Calculated properties

NbRuIrCu (space group Pmmm) | r²SCAN | E_form -0.27 eV per atom
BaMg₆Ag₄ (space group P6̄m2), sheared by +2.25% between the [112̄0] and [0001] axes | vdW-DF-cx | electronic density of states near the Fermi level (within about 0.4 eV) 0.534 states/eV per atom | strain energy 0.561 meV atom⁻¹ | τ 0.396 GPa
Cu₂SiS₄ (space group I4̄2m) | MACE-MPA-0 (machine-learned potential) (remark: doubtful: it relaxed to a cell whose proportions differ from the given one's by over 8%) | shear modulus (VRH average) 17.91 GPa | modulus of elasticity (Hill average) 46.72 GPa | C11 52.00 GPa | C12 24.75 GPa | C13 38.12 GPa | C33 64.30 GPa
Sn₂Si₄GeC (space group Pm), P = 3 GPa | r²SCAN | a-axis lattice constant 6.651 angstrom | b 3.856 angstrom | lattice constant c 6.721 angstrom | crystal density 4.464 g/cm^3 | average nearest-neighbour interatomic distance 2.185 angstrom | minimum distance from Si to its nearest neighbors 1.922 angstrom
Sr₂IrRhZn₄ (space group Amm2) | HISS | average volume per atom 21.7 Å3/atom
ytterbium orthotantalate (space group I4₁/amd) | r²SCAN | electron effective mass m* 0.59 m₀
Sn₄PbAs₂ (space group P1) | PET-OMat-S (machine-learned potential) | E_form 0.01 eV per atom
Pb₄S₂SeTe (space group R3m), 20% unlike-species pairs, R3m ordering | SevenNet-0 (machine-learned potential) | energy per atom referenced to the R3̄m-ordered phase with 40% unlike pairs 1.022 meV atom⁻¹
HfSnPtTe₆ (space group Cm) | MACE-MPA-0 (machine-learned potential) | bulk elastic modulus 14 GPa
HfVSn2S8 (space group P3m1), +1% biaxial strain in the (0001) plane, other dimensions held | rev-vdW-DF2 | net magnetization 0.08 μB/atom
Cd₃HgSe₄ (space group Pm), -3.6% (100) biaxial strain, out-of-plane dimension fixed | r²SCAN | average nearest-neighbour interatomic distance 2.597 angstrom | minimum distance from Se to its nearest neighbors 2.594 angstrom | d_max from Se to its first coordination shell 2.623 angstrom
Sn₂Hg₂SeTe₃ (space group R3̄m) | PET-MAD-S 1.6 (machine-learned potential) (remark: without LO-TO splitting) | highest Γ-point phonon frequency 135 1/cm